formula  case  method  remark  result
Ta(110) + 9.8 Cl/nm² (adsorbed on the bare surface)  reaction Cl(g) → Cl(surface), A = 0.92 nm² per surface cell  r2SCAN+rVV10  this method missed its lab check  ΔEr averaged over coverage from 0 to this value -4.71 eV
Ir(111) + 15.7 H/nm² (adsorbed on the bare surface)  reaction H(g) → H(surface), A = 0.76 nm² per surface cell  r2SCAN+rVV10  this method missed its lab check  ΔEr averaged over coverage from 0 to this value -2.90 eV
initially bare diamond(100), with symmetric dimers (2×1), after adsorbing 2.0 Cl per nm²  reaction HCl(g) → Cl(surface) + 1/2 H2(g), 1.01 nm² cell  r2SCAN+rVV10  this method missed its lab check on metals; r2SCAN+rVV10's magnetism here may be an artefact  ΔEr averaged over coverage from 0 to this value -1.31 eV
Rh(100) + 0.9 Cl/nm² (adsorbed on the bare surface)  reaction Cl(g) → Cl(surface), A = 1.15 nm² per surface cell  rev-vdW-DF2//r2SCAN+rVV10  r2SCAN+rVV10 missed its lab check  ΔEr averaged over coverage from 0 to this value -3.82 eV
Ag(111) + 13.9 O/nm² (adsorbed on the bare surface)  reaction 1/2 O2(g) → O(surface), A = 0.86 nm² per surface cell  r2SCAN+rVV10  this method missed its lab check; a rebuilt layer, which a real surface needn't reach  ΔEr averaged over coverage from 0 to this value -0.55 eV; mean energy of reaction for raising the coverage from 10.4 per nm² to this value -0.52 eV
I adsorbed on clean Ge(100)-p(2×2) with tilted dimers, 6.3 atoms/nm²  reaction HI(g) → I(surface) + 1/2 H2(g), A = 1.28 nm² per surface cell  HSE06//r2SCAN+rVV10  r2SCAN+rVV10 missed its lab check on metals  ΔEr averaged over coverage from 0 to this value -1.26 eV
Nb(110) + 4.3 I/nm² (adsorbed on the bare surface)  reaction I(g) → I(surface), A = 0.92 nm² per surface cell  r2SCAN+rVV10  this method missed its lab check  ΔEr averaged over coverage from 0 to this value -4.24 eV
Ru(101̄0) + 4.4 Cl/nm² (adsorbed on the bare surface)  reaction Cl(g) → Cl(surface), A = 0.92 nm² per surface cell  rev-vdW-DF2//r2SCAN+rVV10  r2SCAN+rVV10 missed its lab check; its electronic state is in doubt; r2SCAN+rVV10's magnetism here may be an artefact  ΔEr averaged over coverage from 0 to this value -4.06 eV
(0001)-oriented GaN with NH₂ (θ = 0.75) and NH₃ (θ = 0.25) on separate top Ga atoms, after Br-for-NH₂ substitution at an areal density of 2.9 × 10¹⁴ cm⁻²  reaction NH2(surface) + HBr(g) → Br(surface) + NH3(g), A = 1.05 nm² per surface cell  r2SCAN+rVV10  not checked against measurements; a rebuilt layer, which a real surface needn't reach; the polar slab has an unscreened field  ΔEr averaged over coverage from 0 to this value -1.11 eV; mean energy of reaction for raising the coverage from 1.0 per nm² to this value -1.03 eV
initially bare 4H-SiC(112̄0) after adsorption of 3.7 S per nm²  reaction H2S(g) → S(surface) + H2(g), A = 1.07 nm² per surface cell  r2SCAN+rVV10  this method missed its lab check on metals  ΔEr averaged over coverage from 0 to this value -1.54 eV
(101̄0) face of beta-Si₃N₄, initially unpassivated, after 4.5 N per square nanometer are each substituted with 3 Br  reaction N(surface) + 3/2 Br2(g) → 3 Br(surface) + 1/2 N2(g), A = 1.32 nm² per surface cell  rev-vdW-DF2//r2SCAN+rVV10  not checked against measurements; a rebuilt layer, which a real surface needn't reach  ΔEr averaged over coverage from 0 to this value -3.98 eV
bare m-ZrO₂(001) + 8.4 HF(ads)/nm² in a rearranged geometry  reaction HF(g) → HF(surface, split or whole), A = 1.07 nm² per surface cell  rev-vdW-DF2//r2SCAN+rVV10  not checked against measurements; a rebuilt layer, which a real surface needn't reach  ΔEr averaged over coverage from 0 to this value -1.67 eV; mean energy of reaction for raising the coverage from 5.6 per nm² to this value -1.19 eV
initially clean Si(111)-(2×2) adatom–rest-atom surface after adsorption of 10.4 Br atoms per nm²  reaction HBr(g) → Br(surface) + 1/2 H2(g), A = 1.53 nm² per surface cell  rev-vdW-DF2//r2SCAN+rVV10  r2SCAN+rVV10 missed its lab check on metals; a rebuilt layer, which a real surface needn't reach  ΔEr averaged over coverage from 0 to this value -1.42 eV
hydroxylated SnO₂(rutile)(110), 4.7 nm⁻² terminal / 4.7 nm⁻² bridging OH, with 0.8 nm⁻² OH → Br  reaction OH(surface) + HBr(g) → Br(surface) + H2O(g), A = 1.29 nm² per surface cell  RPBE//r2SCAN+rVV10  not checked against measurements; sensitive to the slab's thickness  ΔEr averaged over coverage from 0 to this value -0.36 eV
rearranged form of fluorinated α-Al2O3(1-102), with terminal F and bridging F, after replacing 4.9 O per nm² by 2 F each  reaction O(surface) + 2 HF(g) → 2 F(surface) + H2O(g), A = 1.22 nm² per surface cell  r2SCAN+rVV10  not checked against measurements; a rebuilt layer, which a real surface needn't reach  ΔEr averaged over coverage from 0 to this value -1.78 eV; mean energy of reaction for raising the coverage from 3.3 per nm² to this value -1.75 eV
initially bare anatase TiO2(001), after replacing 7.0 O per nm² by 2 Br each  reaction O(surface) + 2 HBr(g) → 2 Br(surface) + H2O(g), 1.28 nm² cell  r2SCAN+rVV10  not checked against measurements; a rebuilt layer, which a real surface needn't reach; the starting surface has a lower form  ΔEr averaged over coverage from 0 to this value -0.94 eV; mean energy of reaction for raising the coverage from 5.5 per nm² to this value 0.01 eV
initially bare ZrN(100), after adsorbing 28.6 H per nm²  reaction 1/2 H2(g) → H(surface), 0.84 nm² cell  RPBE//r2SCAN+rVV10  not checked against measurements; a rebuilt layer, which a real surface needn't reach  ΔEr averaged over coverage from 0 to this value 0.08 eV; mean energy of reaction for raising the coverage from 19.1 per nm² to this value 0.12 eV
Au(100) + 0.7 S/nm² (adsorbed on the bare surface)  reaction H2S(g) → S(surface) + H2(g), A = 1.34 nm² per surface cell  RPBE//r2SCAN+rVV10  r2SCAN+rVV10 missed its lab check  ΔEr averaged over coverage from 0 to this value 0.01 eV
hydroxylated m-HfO₂(001) (7.6 bridging OH nm⁻²) after exchange of 1.9 OH nm⁻² for Br  reaction OH(surface) + 1/2 Br2(g) → Br(surface) + 1/2 O2(g) + 1/2 H2(g), A = 1.05 nm² per surface cell  RPBE//r2SCAN+rVV10  not checked against measurements  ΔEr averaged over coverage from 0 to this value 1.70 eV
initially bare rutile GeO2(110), after replacing 0.9 O per nm² by 2 Cl each  reaction O(surface) + Cl2(g) → 2 Cl(surface) + 1/2 O2(g), 1.07 nm² cell  HSE06//r2SCAN+rVV10  not checked against measurements; sensitive to the slab's thickness  ΔEr averaged over coverage from 0 to this value -0.27 eV
Pd(111) + 15.3 F/nm² (adsorbed on the bare surface)  reaction 1/2 F2(g) → F(surface), A = 0.79 nm² per surface cell  r2SCAN+rVV10  this method missed its lab check; a rebuilt layer, which a real surface needn't reach; its electronic state is in doubt; r2SCAN+rVV10's magnetism here may be an artefact  ΔEr averaged over coverage from 0 to this value -2.23 eV; mean energy of reaction for raising the coverage from 11.5 per nm² to this value -2.07 eV
(100) surface of Si₀.₅Ge₀.₅, reconstructed p(2×2) with buckled dimers and initially bare, after adsorbing 4.9 Cl per square nanometre  reaction 1/2 Cl2(g) → Cl(surface), A = 1.23 nm² per surface cell  rev-vdW-DF2//r2SCAN+rVV10  r2SCAN+rVV10 missed its lab check on metals; one random arrangement of the alloy  ΔEr averaged over coverage from 0 to this value -2.28 eV; mean energy of reaction for raising the coverage from 3.3 per nm² to this value -2.09 eV
TiO₂-terminated tetragonal SrTiO₃(001), initially clean, with 5.0 HCl nm⁻² adsorbed  reaction HCl(g) → HCl(surface, split or whole), A = 1.21 nm² per surface cell  rev-vdW-DF2//r2SCAN+rVV10  not checked against measurements; a rebuilt layer, which a real surface needn't reach  ΔEr averaged over coverage from 0 to this value -1.54 eV; mean energy of reaction for raising the coverage from 2.5 per nm² to this value -1.45 eV
initially bare GaAs(110), after adsorbing 2.2 O per nm²  reaction H2O(g) → O(surface) + H2(g), 1.35 nm² cell  r2SCAN+rVV10  this method missed its lab check on metals; a rebuilt layer, which a real surface needn't reach  ΔEr averaged over coverage from 0 to this value -0.07 eV
Mo(211) + 2.1 Br/nm² (adsorbed on the bare surface)  reaction HBr(g) → Br(surface) + 1/2 H2(g), A = 0.97 nm² per surface cell  rev-vdW-DF2//r2SCAN+rVV10  r2SCAN+rVV10 missed its lab check; its electronic state is in doubt; r2SCAN+rVV10's magnetism here may be an artefact  ΔEr averaged over coverage from 0 to this value -2.61 eV
rearranged form of bare C54-TiSi2(001), after adsorbing 3.8 Br per nm²  reaction 1/2 Br2(g) → Br(surface), 1.57 nm² cell  rev-vdW-DF2//r2SCAN+rVV10  not checked against measurements; a rebuilt layer, which a real surface needn't reach  ΔEr averaged over coverage from 0 to this value -2.36 eV; mean energy of reaction for raising the coverage from 0.6 per nm² to this value -2.38 eV
Cu(100) + 1.0 F/nm² (adsorbed on the bare surface)  reaction HF(g) → F(surface) + 1/2 H2(g), A = 1.01 nm² per surface cell  r2SCAN+rVV10  this method missed its lab check  ΔEr averaged over coverage from 0 to this value -0.50 eV
S-adsorbed NiSi(010) (14.2 atoms/nm² on the bare surface, Pnma setting with b shortest)  reaction H2S(g) → S(surface) + H2(g), A = 1.13 nm² per surface cell  r2SCAN+rVV10  not checked against measurements; a rebuilt layer, which a real surface needn't reach; the starting surface has a lower form  ΔEr averaged over coverage from 0 to this value -1.13 eV
initially adsorbate-free CoSi₂(111) with an outermost Si-Co-Si trilayer, bearing 12.8 adsorbed S atoms per nm²  reaction H2S(g) → S(surface) + H2(g), A = 1.10 nm² per surface cell  rev-vdW-DF2//r2SCAN+rVV10  not checked against measurements; a rebuilt layer, which a real surface needn't reach  ΔEr averaged over coverage from 0 to this value -0.90 eV
(100) face of cubic TaN carrying 20.8 adsorbed oxygen atoms per nm², with no adsorbates beforehand  reaction H2O(g) → O(surface) + H2(g), A = 0.77 nm² per surface cell  rev-vdW-DF2//r2SCAN+rVV10  not checked against measurements; a rebuilt layer, which a real surface needn't reach; r2SCAN+rVV10's magnetism here may be an artefact; the slab may be too thin; the starting surface has a lower form  ΔEr averaged over coverage from 0 to this value -1.68 eV
reconstructed NH₂-bearing α-cristobalite SiO₂(101) carrying 1.2 adsorbed HF per nm²  reaction HF(g) → HF(surface, split or whole), A = 1.63 nm² per surface cell  HSE06//r2SCAN+rVV10  not checked against measurements; the surface is metastable, as it has a lower form  ΔEr averaged over coverage from 0 to this value -1.09 eV; mean energy of reaction for raising the coverage from 0.6 per nm² to this value -1.08 eV
initially clean monoclinic WO₃(001) with 1.8 O per nm² each replaced by 2 Br  reaction O(surface) + 2 HBr(g) → 2 Br(surface) + H2O(g), A = 1.08 nm² per surface cell  RPBE//r2SCAN+rVV10  not checked against measurements  ΔEr averaged over coverage from 0 to this value 0.33 eV; mean energy of reaction for raising the coverage from 0.9 per nm² to this value 0.14 eV